Q: What does LAK on r²SCAN geometries give for an O atom (neighbours Zn at 1.97 Å (which has 3 O), In at 2.24 Å (5 O), In at 2.28 Å (6 O), In at 2.31 Å (5 O); 2.75 Å from the defect) at an O vacancy holding one H (charge +1; as H on metal; the missing O was bonded to 2 In and 1 Zn; nearest metals Zn at 1.9 Å, In at 1.9 Å, In at 2.1 Å, Zn at 3.4 Å and Zn at 3.5 Å) in amorphous InZnO_x (In/Zn = 1/1) (remark: such values missed their lab check; a learned potential made the glass)?
A: The quadrupole coupling C_Q of ¹⁷O is 4.37 MHz and the field-gradient asymmetry η is 0.37.

Q: What does LAK on r²SCAN geometries give for an O atom (bonded to 1 Ga and 2 Zn; 3.12 Å from the defect) at an O vacancy holding one H (charge +1; as H on metal; the missing O was bonded to 1 In, 1 Ga and 1 Zn; nearest metals Zn at 1.8 Å, Ga at 2.2 Å, In at 2.2 Å, Ga at 3.2 Å and Zn at 3.7 Å) in low-density amorphous InGaZnO4 (4.75 g/cm³) (remark: such values missed their lab check; a learned potential made the glass)?
A: The quadrupole coupling C_Q of ¹⁷O is 5.39 MHz.

Q: What does LAK on r²SCAN geometries give for an O atom (bonded to 3 In at 2.04 to 2.08 Å) in amorphous mixed oxide of indium, gallium and zinc in the atomic proportions 4:1:1 (non-defective cell, melt-quench realization 1) (remark: such values missed their lab check; a learned potential made the glass)?
A: The quadrupole coupling C_Q of ¹⁷O is 4.45 MHz.

Task: estimate the r2SCAN meta-GGA result for an O atom (bonded to 2 Ga and 1 Zn at 1.79 to 2.12 Å) in amorphous mixed oxide of indium, gallium and zinc in the atomic proportions 1:3:6 (non-defective cell, melt-quench realization 3) (remark: such values missed their lab check; a learned potential made the glass).
Answer: quadrupole coupling C_Q of ¹⁷O -4.82 MHz and field-gradient asymmetry η 0.78

Task: estimate the HSE06 on r²SCAN geometries result for an O atom (bonded to 1 Ga and 3 Zn at 1.87 to 2.01 Å) in amorphous GaZnO_x (Ga/Zn = 1/2) (non-defective cell, melt-quench realization 2) (remark: such values missed their lab check; a learned potential made the glass).
Answer: quadrupole coupling C_Q of ¹⁷O 1.39 MHz

Q: What does r2SCAN meta-GGA give for an O atom (bonded to 3 In; 3.57 Å from the defect) at an O vacancy (charge 0; the missing O was bonded to 2 In and 1 Ga; nearest metals Ga at 1.8 Å, In at 2.1 Å, In at 2.6 Å, In at 3.1 Å and In at 3.2 Å) in amorphous mixed oxide of indium, gallium and zinc in the atomic proportions 10:1:1 (remark: such values missed their lab check; a learned potential made the glass; it may ionize in a larger cell)?
A: The quadrupole coupling C_Q of ¹⁷O is 4.69 MHz and the field-gradient asymmetry η is 0.59.

Task: estimate the r2SCAN meta-GGA result for an O atom (bonded to 1 In, 1 Ga and 2 Zn; 3.86 Å from the defect) at an O vacancy (charge +2; the missing O was bonded to 2 In and 2 Zn; nearest metals In at 2.2 Å, Zn at 2.2 Å, Zn at 2.2 Å, In at 2.3 Å and Zn at 3.6 Å) in amorphous mixed oxide of indium, gallium and zinc in the atomic proportions 5:1:6 (remark: such values missed their lab check; a learned potential made the glass; includes a lasting rearrangement of the glass).
Answer: quadrupole coupling C_Q of ¹⁷O 3.06 MHz and field-gradient asymmetry η 0.64

Q: What does r2SCAN meta-GGA give for an O atom (bonded to 1 In, 2 Ga and 1 Zn at 1.85 to 2.19 Å) in amorphous mixed oxide of indium, gallium and zinc in the atomic proportions 1:2:1 (non-defective cell, melt-quench realization 2) (remark: such values missed their lab check; a learned potential made the glass; the sign means little, as η is near 1)?
A: The quadrupole coupling C_Q of ¹⁷O is 3.00 MHz and the field-gradient asymmetry η is 0.99.